At the r2SCAN+rVV10 level, the band of the antisymmetric C-H stretch of CH3 bonded to C (2 modes per cell) at the reacting site after the step O-H* + (O)2Hf(NEtMe)2* → (O)3Hf(NEtMe)* + HNEtMe (earlier: Hf(NEtMe)4 binds at O-H and loses NEtMe as HNEtMe, then the grafted group loses NEtMe as HNEtMe to another O-H) on SiO2 (amorphous, surface OH: 4.1 nm⁻²) (1.5 nm² cell) (remark: such values missed their lab check in r2SCAN+rVV10; one small patch, and a learned potential made the glass; the product may have lower forms) shows a harmonic wavenumber of the band's lowest mode of 3102 cm-1 and a harmonic wavenumber of the band's highest mode of 3107 cm-1.